Simulation summary

Compound & Space group & Theory & Log moment slope with log volume & Hydrostatic bulk modulus [GPa] \\
\hline
Y$_{3}$Co$_{8}$Sn$_{4}$ & P6$_{3}$mc & DFT-r2SCAN & 1.19 & 113 \\
Ti$_{3}$Fe & Immm & DFT-r2SCAN & 4.49 & 120 \\
Ti$_{2}$MnFeIr$_{2}$Al$_{2}$ & P$\bar{4}$m2 & DFT-r2SCAN & 2.31 & 163 \\
Y6NiGa2 & P-62m & DFT-r2SCAN & 0.20 & 58.3 \\